Calculated properties

amorphous In-Ga-Zn oxide (In:Ga:Zn = 10:1:1), Ga atom (bonded to 4 O; 3.89 Å from the defect) at an O vacancy (charge +2; the missing O was bonded to 4 In; nearest metals In at 2.1 Å, In at 2.4 Å, In at 2.4 Å, In at 2.7 Å and In at 3.6 Å) | r2SCAN meta-GGA (remark: not checked against measurements; a learned potential made the glass; without the cell's charged background, about 0.2 eV higher per unit of positive charge; with the core hole its sign may differ) | initial-state Ga 1s core-level shift (CLS) from the mean Ga binding energy in the defect-free film 0.14 eV | initial-state contribution to the Ga 1s binding energy shift, referenced to the same atom with no defect present 0.26 eV
In-Ga-O in the amorphous phase (In:Ga at. ratio 2:1), Ga atom (bonded to 5 O; 2.40 Å from the defect) at interstitial H (charge -1; as a hydroxyl; nearest metals Ga at 2.4 Å, In at 2.6 Å, Ga at 2.8 Å, In at 3.0 Å and In at 3.1 Å) | LAK on r2SCAN geometries (remark: such values missed their lab check; a learned potential made the glass; metals trap two of the electrons, and in HSE06 such forms are almost never as stable as charge +1) | ⁷¹Ga C_Q -15.4 MHz
Ni(100) (FM state) with As on one Ni site 3.4 Å deep | rev-vdW-DF2 (remark: this method missed its lab check on pure metals) | substitution energy ΔE_sub (As source: AsH3 gas minus 3/2 H2, Ni sink: bulk ferromagnetic Ni) -1.31 eV | segregation energy ΔE_seg referenced to a like site 5.2 Å beneath the surface (negative values favour this site) 0.02 eV
initially bare GaN(10-10), after adsorbing 4.1 H per nm², 0.99 nm² cell | r2SCAN+rVV10 | number of cleaved back bonds in the supercell 0
amorphous Ta2O5 with a surface OH concentration of 4.7 per nm², reaction O-H* + AlCl3 → O-AlCl2* + HCl (first ligand exchange), 1.27 nm² cell | rev-vdW-DF2//r2SCAN+rVV10 (remark: not checked against measurements; one patch of a glass that a learned potential made) | energy of reaction between isolated reactants and isolated products -1.57 eV | reaction energy ΔE, separated reactants → separated products, at the most favorable site found -1.87 eV | energy of the adsorbed products relative to the separated reactants, before desorption -2.02 eV | energy required to desorb the gaseous product 0.44 eV
Ta(N(CH3)2)5 + SiH2Cl2 → TaH(N(CH3)2)4 + SiHCl2N(CH3)2 (gas phase) | ωB97X-D3(BJ) | entropy of the singlet transition state for step 2 of 2 relative to the separated reactants at 298 K and 1 bar -233.6 J/(mol K) | change in zero-point energy from the free reactants to the transition state of step 2 of 2 on the singlet surface 21.6 kJ mol⁻¹
W substituting for Ni in amorphous Ni50Zr50, mean over sites | PBEsol on r2SCAN geometries (remark: not checked against measurements; a learned potential made the glass; only 1 site gave a value; sites were chosen for an easy hop of the host's atom) | E_bind to an adjacent Ni vacancy (> 0 for attraction) -0.22 eV | barrier to jump into a neighbouring Ni vacancy 0.61 eV
the gas-phase dissociative ionization e⁻ + SnH(NMe2)2 → SnH(NMe2)⁺ + NMe2 + 2 e⁻ | CCSD(T)//ωB97X-D3(BJ) (remark: not checked against measurements) | minimum energy thermochemically required for the reaction at 0 K 8.87 eV
trimolybdenum silicide in Pm-3n, Pd(Mo) center, rich limits set by the pure elements or spontaneous vacancies, ignoring other compounds | r2SCAN meta-GGA (remark: not checked against measurements) | defect formation energy of dissolved Pd, Mo-rich chemical potentials, bulk Pd reference 1.50 eV | defect formation energy of dissolved Pd, Si-rich chemical potentials, bulk Pd reference 1.06 eV
decomposition of surface-bound Ir(cyclo-CCHCHCHCH)(CO)2 to adsorbed Ir(CO)2 and adsorbed cyclo-CCHCHCHCH on iridium (100) | rev-vdW-DF2 | iridium-carbon distance in the activated complex (bond being broken) 2.88 angstrom | abs(ν_imag) at the TS, rigid slab 58 cm^-1 | net QTAIM charge on the adsorbate in the transition state -0.36 e | ZPE(TS) − ZPE(reactant state) -0.03 eV
reaction of NH2OH with GeH3(GeH3) in water to give GeH2(GeH3)(ONH2) and H2, undissociated molecules at 1 mol/L in pure water, no explicit solvent | r2SCAN-D4/SMD//B3LYP-D4 (remark: checked against only a few measurements) | Gibbs free energy of reaction at 25 °C 5.4 kJ mol⁻¹
α-cristobalite SiO2(101) with a single-silanol density of 4.9 nm⁻², band of the O-H stretch of OH bonded to Si (one mode per cell) at the reacting site after the step Si-O-H* + HfCl4 → Si-O-HfCl3* + HCl (earlier: SiCl4 binds at O-H and loses Cl as HCl, then H2O replaces the grafted group's Cl with OH, releasing HCl (three times)), 1.6 nm² cell | DFT (PBEsol) (remark: not checked against measurements; the product may have lower forms; rough, from few k-points) | sum of the two in-plane components of the infrared intensity per cell 59 km/mol
Hf(NEtMe)4 adsorbed on bare Si0.5Ge0.5(100), with buckled dimers (p(2×2)), coverage 0.41 per nm², intact | r2SCAN+rVV10 (remark: one random arrangement of the alloy) | energy cost of deforming the surface to its adsorbed geometry 0.87 eV | deformation energy of the adsorbate 2.86 eV | ΔE_int of the deformed adsorbate and slab -7.58 eV | ΔEc,nl on adsorption (nonlocal dispersion term) -0.99 eV
Mo(CO)6 adsorbed on (112)-oriented, Si-terminated tetragonal MoSi2 after prior adsorption of 6.1 Cl atoms/nm², 1.65 nm² cell | r2SCAN+rVV10//rev-vdW-DF2 (remark: the same calculation in rev-vdW-DF2 missed its lab check on clean surfaces; the surface itself rearranges; an adsorbed state may be short-lived; the search may have missed a lower arrangement of the layer; may include a further rebuilding of the surface; it binds differently on the clean surface) | ΔΔE_ads vs. clean surface (positive = weaker binding) 0.03 eV
clean Re(0001), ordered monolayer of the amine C12H27N (R-NH2 → RNH2*, R = dodecyl), 5.08 molecules per nm², 1 per cell | rev-vdW-DF2 (remark: this kind of calculation missed its lab check; such tilts were far too large) | angle between the chain axis and the surface normal 30 °
O vacancy with added NH near the a-HfO2/a-SiO2 interface, 0.3 Å into the amorphous HfO2 from interface 1 | r2SCAN meta-GGA (remark: one site in one model; shallow levels aren't counted; includes a wider rearrangement of the stack) | stable charge state q at EF = EV (amorphous HfO2) 2 e | defect charge state with the Fermi level at the conduction band edge of amorphous HfO2 -2 e
Mg diffusion along the coincidence interface of Al(111) with Ti-terminated TiN(111), matched at 13:12 surface cells, rotated by 16.1°, TiN strained by -1.7% and -1.7% | DFT (PBEsol) (remark: the same calculation in r2SCAN missed its lab check; an idealized interface) | activation energy Q for diffusion parallel to [-101], incl. any defect formation 1.16 eV | activation energy Q for diffusion parallel to [1-21], incl. any defect formation 1.16 eV | change in diffusion activation energy from bulk to boundary (direction of lowest activation energy) -0.17 eV | activation enthalpy of s·δ·Dgb relative to volume diffusion, lowest-energy direction -0.33 eV
SiH(CH3)3 adsorbed on Mo(110) precovered with 2.3 acac per nm², 1.75 nm² cell, acac: acetylacetonate | RPBE//rev-vdW-DF2 (remark: the same calculation in rev-vdW-DF2 missed its lab check on clean surfaces; an adsorbed state may be short-lived; it may split as it lands; the layer has a lower arrangement that the search missed; the clean surface's cell may differ in width) | ΔΔE_ads vs. clean surface (positive = weaker binding) -0.13 eV
hydroxylated α-Al2O3(0001), with 15.3 bridging OH per nm², band of the Hf-O stretch of O bonded to C and Hf (mixed with the motion of the slab's own bonds; skeletal bend at Al bonded to six O; 2 modes per cell) at the reacting site after the step O-H* + Hf(OMe)4 → O-Hf(OMe)3* + MeOH, 1.4 nm² cell | DFT (PBEsol) (remark: the product may have lower forms) | average length of the stretching bonds 1.999 angstrom
gas-phase silylation reaction Sn(N(CH3)2)4 + SiH4 → Sn(N(CH3)2)3(SiH3) + HN(CH3)2 | r2SCAN-D4//ωB97X-D3(BJ) (remark: not checked against measurements) | ΔH‡ (298 K, singlet path, vs. separated reactants) 96.3 kJ mol⁻¹
initially bare NiSi(010), in the setting Pnma, whose b is the shortest axis, after adsorbing 14.2 Br per nm², reaction 1/2 Br2(g) → Br(surface), 1.13 nm² cell | RPBE//r2SCAN+rVV10 (remark: not checked against measurements; a rebuilt layer, which a real surface needn't reach; the starting surface has a lower form) | average reaction energy from 10.6 per nm² to this coverage -0.34 eV
Ge(100)-(2×1), with one OH and one H on each dimer, and every OH on the same side of the row, C atom (in C4H10AlO; bonded to H, O and 2 C) of the adsorbed product of the step O-H* + AlMe2(OiPr) → O-AlMe(OiPr)* + CH4, coverage 0.78 per nm² | r2SCAN ΔSCF on r2SCAN+rVV10 geometries (remark: not checked against measurements; the product may have lower forms) | C 1s binding energy shift relative to C bonded to H, O and 2 C in gas-phase AlMe2(OiPr) -1.29 eV | initial-state part of the C 1s shift (relative to C bonded to H, O and 2 C in gaseous AlMe2(OiPr)) -0.02 eV | screening contribution to the C 1s CLS vs. C bonded to H, O and 2 C in gas-phase Me2AlOiPr -1.27 eV
a single Ni adatom on hydroxylated monoclinic HfO2(-111), with 2.3 terminal OH and 2.3 bridging OH per nm², unreacted with the surface | DFT (PBEsol) (remark: the same calculation in r2SCAN+rVV10 missed its lab check) | energy required to remove the adatom from the surface to vacuum as a free atom 3.42 eV
rhombohedral perovskite lanthanum aluminate, H(i)–H(i) complex, charge 0, Ci symmetry | PBEsol at r2SCAN's lattice | bond length r(H–H) in the defect center 0.786 angstrom
monoclinic ZrO2 in P21/c, Nb on Zr's site next to a vacancy of O, charge 0, spin 1/2, on the O site with 4 Zr at a mean 2.21 Å, about C1 symmetry, nucleus: Zr with 6 O at 2.04 to 2.25 Å, 3.46 Å from the atom with the most spin | DD-PBE0 on HSE06 geometries (remark: not checked against measurements) | CQ(⁹¹Zr) -41.9 MHz
(110)-oriented silicon with hydrogen surface termination outside the reaction site, band of the Si-Si stretch of SiH3 bonded to Si (mixed with the motion of the slab's own bonds; one mode per cell) at the reacting site after the step Si2H6(g) → SiH3* + SiH3* (at two bonded surface atoms (bare Si and bare Ge)), 1.3 nm² cell | DFT (PBEsol) (remark: the product may have lower forms) | average length of the stretching bonds 2.357 angstrom
nickel disilicide in Fm-3m, Au diffusing by the vacancy mechanism, on Si's site, paired with a vacancy of Si | PBEsol on r2SCAN geometries (remark: not checked against measurements) | impurity–vacancy binding energy (positive if attractive) -0.24 eV
thermal ALD of Ru on Ru(10-11) from Ru(acac)3, then B2H6, doses: 10 Pa for 2 s then 100 Pa for 10 s, with 5 s purges, acac: acetylacetonate | a mean-field microkinetic model on rev-vdW-DF2 (worse than guessing on published processes) (remark: this model missed its lab check; the precursor already loosens a ligand as it lands; the model has no sink for the precursor's carbon, so any that stays limits growth; no growth of Ru, with solid B6O favoured; that may be false, as this functional puts deposition too far uphill) | net Ru loading per cycle at T = 100 °C 0.00 atoms/nm²
fluorine interstitial (F_i) in amorphous In-Zn oxide with In:Zn = 2:1, mean over sites | r2SCAN + transition-state theory (remark: a learned potential made the glass; not checked against measurements; a lower hop is often missed; one hop doesn't show how mobile it is) | log10(rate/s⁻¹) of the lowest-barrier F hop to a new site, q = -1, T = 100 °C -0.1 | log10(rate/s⁻¹) of the lowest-barrier F hop to a new site, q = -1, T = 250 °C 3.6 | log10(rate/s⁻¹) of the lowest-barrier F hop to a new site, q = -1, T = 400 °C 5.7
CH3CH2I* dissociation into C2H5* + I* on the Rh(111) surface at an acac coverage of 1.9 nm⁻², 1.57 nm² cell, acac: acetylacetonate | rev-vdW-DF2 (remark: this method missed its lab check on clean surfaces' barriers; the clean surface's cell may differ in width) | ΔETS relative to the clean surface (gas-phase reference for both) 0.20 eV
AlN(10-10) with every surface Al capped by one NH2 and every surface N by one H, reaction N-AlMeCl* + H → N-AlMe* + HCl (ligand's removal by a hydrogen atom; following N-H* + AlMe2Cl → N-AlMeCl* + CH4; the grafted Al is bonded to one N and one NH2 of the surface), 0.93 nm² cell | r2SCAN+rVV10 (remark: not checked against measurements; includes a rearrangement after desorption) | ΔE_des (gaseous product) -0.29 eV
Ca-Sn co-doped h-BN-like GaN (16.7% Ca, 16.7% Sn of cation sites), constrained to be planar, stress-free, one quasi-random Ga32Ca8Sn8N48 cell | HSE06 on r2SCAN+rVV10 geometries (remark: not checked against measurements) | VBM relative to wurtzite, aligned at the anions 0.07 eV | ΔCBM vs. wurtzite, anion alignment 0.06 eV